Computed values

PET-OMAD-S (machine-learned potential) gives Mo3VB4 in P-1 a shear modulus (Hill average) of 164.6 GPa, a Young's modulus (Hill average) of 412.9 GPa, a highest zone-centre vibration of the computed cell of 733.0 cm⁻¹, an energy relative to the Pm order of 4.226 meV/atom, a Poisson's ratio (Hill average) of 0.254 and a longitudinal speed of sound in a polycrystal of 7.889 km/s.
PET-OMat-S (machine-learned potential) gives PdRu3Sc4 in Cmmm a shear modulus (Hill average) of 50.58 GPa, a Young's modulus (Hill average) of 134.5 GPa, a Poisson's ratio (Hill average) of 0.330, a longitudinal speed of sound in a polycrystal of 5.244 km/s, a transverse speed of sound in a polycrystal of 2.642 km/s and an elastic Debye temperature of 343.8 K.